CdHg3Se2Te2 in R3m, (11-20) surface, 6.7 Å film
functional: BEEF-vdW
remark: doubtful: it includes the strain energy of another functional's geometry
surface energy σ: 0.19 J m-2